Task: estimate the DFT (PBE) result for the (10-10) surface of Os (P63/mmc) (11.9 Å film).
Answer: electron work function 5.1 eV
Experiment gives it a work function of 5.34 eV (single crystal, (10-10) face).

Task: estimate the DFT (PBEsol) result for a neutral sulfur-site vacancy (next to 3 Cd and 1 Mg) in ordered Cd0.25Mg0.75S0.75Te0.25 (P3m1) (32-atom cell, from the pure elements).
Answer: formation energy 3.2 eV

Q: What does hybrid DFT (HSE06) give for indium incorporated on the zinc sublattice (next to 3 S and 1 Se) in CdZn2S2Se (P3m1) (1 in 8) (remark: doubtful)?
A: The net magnetic moment of the simulation cell (spin only) is 0.500 μB and the largest single-site spin moment (m_max) is 0.151 μB.

Q: What does PET-MAD-S 1.6 (machine-learned potential) give for a neutral Zr interstitial in alpha-Zr (P63/mmc) (36-atom cell, from the pure elements)?
A: The formation energy is 3.9 eV.

Q: What does DFT (PBE) give for neutral hydrogen in an interstitial position in L12 NbRu3 (32-atom cell)?
A: The maximum host-atom displacement is 0.035 angstrom.

Task: estimate the rev-vdW-DF2 result for MoReSe4 (Cm).
Answer: formation energy from the elements -0.4 eV/atom

Q: What does PBE+D3(BJ) give for Ti2Pt3Se10 (P-3m1)?
A: The unit cell dimension a is 3.675 angstrom and the unit-cell edge length c is 26.38 angstrom.

Q: What does DFT (PBEsol) give for the (10-10) surface of PtBi2 (P31m) (17.3 Å film) (remark: doubtful: it includes the strain energy of another functional's geometry)?
A: The specific surface energy is 0.8 J/m^2.

Task: estimate the DFT (r2SCAN) result for a neutral Si-on-Ru antisite in FeSi-type RuSi (P213) (32-atom cell) (remark: doubtful).
Answer: net magnetic moment of the simulation cell (spin only) 0.012 μB

Q: What does DFT (PBEsol) give for Ta4Mo2SiCN4 (Imm2)?
A: The mean density of states in a window of roughly ±0.4 eV centred on EF is 0.354 states/eV per atom.

Q: What does DFT (PBEsol) give for Hg substituting for Al (next to 8 Al and 4 Ga) in GaAl3 (Cmmm) (1 in 24)?
A: The mean density of states in a window of roughly ±0.4 eV centred on EF is 0.395 states/eV per atom.

Q: What does DFT (PBEsol) give for Ta4CoNi (I422)?
A: The mean density of states in a window of roughly ±0.4 eV centred on EF is 0.904 states/eV per atom.